* L21 Co₂MnSi, Hg_Si, 1 in every 8 substituted: PW91 density of states within about 0.4 eV of the Fermi energy 0.442 states/eV per atom, net spin magnetic moment per cell 38.01 μ_B, maximum atom-resolved spin moment 2.955 μ_B
* LiGe (I41/amd), Si substituting for Ge (site 1 of 2), 16.7% Si: DFT-PBE density of states within about 0.4 eV of the Fermi energy 0.214 states/eV per atom
* rhombohedral Ti₃Hf₂C₂N₃ (R3m), V_Ti× (site 3 of 3), 40-atom supercell: DFT-PBEsol density of states within about 0.4 eV of the Fermi energy 0.275 states/eV per atom
* monoclinic Sr₃CdGe₄Si (Cm): DFT-r2SCAN density of states within about 0.4 eV of the Fermi energy 0.194 states/eV per atom